Calculated properties

Compound, Space group, Case, Method, Remark, Result, lab value
"monoclinic β polymorph of Ga₂O₃ (C2/m) with O-site I doping (site fraction 2.78%, dopant density 1.6×10²¹/cm³)", -, "periodic array of neutral dopants, site beside 3 Ga (1 of them tetrahedral), at the undoped r2SCAN lattice, no spin-orbit coupling", HSE06 on r2SCAN geometries, not checked against measurements; forms that distort the whole host were lower, "zone-folding-corrected Fermi velocity ratio vF(doped)/vF(undoped band) 1.04; unfolded spectral weight at the Fermi level 88 %; I contribution to the band at the Fermi level 1.9 %; projected weight of the undoped band on the atom to be replaced, at the Fermi surface 1.5 %", -
ferroelectric LiNbO₃, -, Cu_Li center, G₀W₀@r2SCAN + r2SCAN relaxation energies, less sure for a partly filled d or f shell; the host's gap is unsure; a doubtful quasiparticle; not converged with the cell's size; not checked against measurements, trap level Et − Ev (0/1+) 3.79 eV, -
reaction SiH* → H* + Si* on Mo/Si-terminated tetragonal MoSi2(110), -, -, harmonic transition-state theory on RPBE//rev-vdW-DF2, -, "log₁₀ of the forward rate constant kf (s⁻¹) at 200 °C 10.6; log₁₀ of the forward rate constant kf (s⁻¹) at 300 °C 11.1; log₁₀ of the forward rate constant kf (s⁻¹) at 400 °C 11.3; log10 of the reverse rate coefficient in s⁻¹ per surface site at 300 °C, for unit coverages of the reacting species 11.1", -
amorphous phase of HfO₂, -, "one H2O molecule, most stable location in one simulation box, center-to-nearest-atom distance in undisturbed glass: 2.21 Å, shortest contact: H···O 1.47 Å", PBE0-D3(BJ) on r2SCAN+rVV10 geometries, "not checked against measurements; a learned potential made the glass; bonds of the glass change; for the intact gas, which may also react with the glass", "solution energy (relative to the free gas, negative if bound) -0.50 eV", -
"gadolinium-doped ZrO₂, antipolar orthorhombic phase (Pbca), 6.25% of cation sites doped, 1.56% of oxygen sites vacant as compensation", -, "-1% biaxial strain relative to the polar phase's (001) plane, lowest-energy orientation for this phase, one Zr₃₀Gd₂O₆₃ SQS cell", r2SCAN+rVV10, -, average Bader charge of Gd 2.19 e; average Bader charge of Zr 2.69 e; average Bader charge of O -1.35 e, -
YAu2Si2, I4/mmm, -, r²SCAN, -, a-axis length 4.250 angstrom; unit-cell edge length c 10.171 angstrom, "a = 4.23, c = 10.18 Å (ThCr2Si2 type, X-ray powder diffraction)"
fluorine substituting for oxygen in amorphous indium gallium oxide with In:Ga = 1:5, -, "O site, originally CN = 3 with r(O–Ga) = 1.83, 1.95, 1.95 Å", HISS, a learned potential made the glass; not checked against measurements; one site in one model, "O-vacancy filling reaction energy vs. ½F₂ (q_empty = 0, q_filled = +1, EF at CBM, favorable below zero) -4.89 eV; O-vacancy filling reaction energy vs. ½F₂ (q_empty = +2, q_filled = +1, EF at CBM, favorable below zero) -5.40 eV", -
gas-phase dissociative ionization e⁻ + MoCp(CO)2(NO) → MoCp(CO)(NO) + CO⁺ + 2 e⁻, -, -, r2SCAN-D4//ωB97X-D3(BJ), not checked against measurements, thermodynamic threshold (T = 0 K) 16.27 eV, -